crystal; symmetry; system; functional; remark; ionization potential (IP) [eV]
Li2ZnGeO4; C2/m; (010) surface, 7.3 Å film; HSE06@PBE; -; 7.2
aluminum nitride; -; thin film exposing the (110) face, about 11 Å thick, with Sc for the outermost Al; rSCAN; -; 3.6
ordered In0.5Ga0.5Se; -; freestanding sheet; PBE+D3(BJ); doubtful; 6.0
monoclinic InScO3; C2/m; (100) surface plane, 11.5 Å film; GGA-PBE; -; 6.0
rhombohedral antimony(III) telluride; R-3m; freestanding sheet, 3 layers; RPBE+D3; -; 4.5
monoclinic BiSbSe2Te; P2/m; freestanding sheet, 2 layers; HSE06@PBE; -; 5.5
rhombohedral ordered In0.5Ga0.5Se0.5Te0.5; R3m; freestanding sheet, 3 layers; HSE06@PBE; doubtful; 5.1
2H-silicon; -; (10-10) surface plane, 6.7 Å film, hydrogen-capped; GGA-PBE; -; 4.7
orthorhombic ordered Hf0.5Zr0.5O2; Pmmn; (100) surface plane, 7.2 Å film; DFT-LDA; -; 6.3
trigonal MgCdZnTe3; P3m1; (11-20) surface plane, 6.8 Å film; GGA-PBE; -; 5.4
rhombohedral InAlO3; R3c; (11-20) surface plane, 10.3 Å film; PBE+D3(BJ); -; 6.6
barium hydride chloride; -; thin film exposing the (100) face, about 9 Å thick; LAK; -; 5.1